Simulation summary

Compound	Case	Functional	Remark	Result
CO adsorbed on W(110)	1.14 nm² cell	optB88-vdW//rev-vdW-DF2	a forced packing, past saturation	mean adsorption energy per adsorbate (negative if bound) (17.6 per nm²) -1.01 eV
C6H6 adlayer on the Si/Ti-terminated C54-TiSi2(131) surface (a < b < c)	1.11 nm² cell	optB88-vdW//rev-vdW-DF2	not checked against measurements; a forced packing, past saturation	mean adsorption energy per adsorbate (negative if bound) (3.6 per nm²) -0.59 eV